Calculated properties

| Formula | Theory | Remark | High-frequency dielectric constant ε∞ | Static dielectric constant |
|---|---|---|---|---|
| amorphous Zn-In-Sn-O (cation ratio Zn:In:Sn = 50:40:10) | r²SCAN+rVV10 | a learned potential made the glass | 4.44 | 15.9 |
| amorphous Si0.71P0.29O2.145 | r²SCAN+rVV10 | a learned potential made the glass | 2.20 | 4.11 |
| amorphous Ta0.84W0.16O2.58 | r²SCAN+rVV10 | a learned potential made the glass | 4.09 | 20.3 |
| amorphous Si38H35N27 at 2.098 g/cm³ | r²SCAN+rVV10 | a learned potential made the glass | 4.84 | 7.94 |
| amorphous La0.53Ti0.33Si0.14O1.735 | r²SCAN+rVV10 | a learned potential made the glass | 4.11 | 20.8 |
| amorphous Ta0.75Ti0.14Hf0.11O2.375 | r²SCAN+rVV10 | a learned potential made the glass | 4.51 | 21.5 |
| amorphous HfLuOxNy (Hf:Lu = 68:32, O:N = 50:50) | r²SCAN+rVV10 | a learned potential made the glass | 5.68 | 21.2 |
| amorphous Ge0.18Sb0.26Se0.56 | r²SCAN+rVV10 | a learned potential made the glass | 10.1 | 21.5 |